First-principles data

Crystal & Case & Functional & Remark & Result \\
\hline
amorphous Hf0.5Zr0.5O2 on amorphous SiO2 & Hf atom (bonded to 6 O at 1.97 to 2.51 Å; 2.6 Å from the defect's centre; 0.7 Å into the amorphous Hf0.5Zr0.5O2 from the interface) at an O vacancy (charge +2; 2.7 Å into the amorphous Hf0.5Zr0.5O2 from the interface) in a stack & PBEsol ΔSCF on HSE06 geometries & atoms' shifts narrowly missed their lab check; one small model of the interface; includes a wider rearrangement of the stack; atoms move off their sites; the frozen core made Hf's shifts 21% too large in test molecules & Hf 4f CLS vs. the same atom with the defect absent 0.90 eV; initial-state part of the defect-induced Hf 4f BE shift (same atom, with vs. without the defect) 0.95 eV; core-hole screening contribution to the Hf 4f shift with respect to the same atom in the absence of the defect -0.05 eV \\
monoclinic HfO2(001) on amorphous SiO2 & Hf atom (bonded to 7 O at 2.06 to 2.25 Å; 2.7 Å from the defect's centre; 4.1 Å into the monoclinic HfO2 from the interface) at interstitial H (charge +1; 5.6 Å into the monoclinic HfO2 from the interface) in a stack & HSE06 ΔSCF & atoms' shifts narrowly missed their lab check; one small model of the interface; the frozen core made Hf's shifts 21% too large in test molecules & Hf 4f BE shift vs. the mean BE inside defect-free m-HfO$_{2}$ 0.46 eV \\